With DFT (r2SCAN), we obtain for lithium alanate (LiAlH4) (Pnma) a theoretical weight loss on complete H2 release of 10.62 %.
Calculations on NaCoH4 (sodium cobalt hydride) (P4/mmm) with DFT (r2SCAN) yield a theoretical weight loss on complete H2 release of 4.69 %.